Calculated properties

r²SCAN gives Pb4GeTe5 [I4/mmm] a volume of 33.4 Å³ per atom.
rVV10 predicts that PtSBr2 [P2_1/m] has a volume of 25.3 Å³ per atom.
vdW-DF2 gives InScAl2Sb4 [I-4] a volume of 35.6 Å³ per atom.
MACE-MPA-0 (machine-learned potential) predicts that Cu5Sn [R32] has a volume of 13.6 Å³ per atom.